* PdAuZn6 (space group P4/mmm): r²SCAN product of resistivity and electron mean free path along the least favourable axis 13.4 ×10⁻¹⁶ Ω m²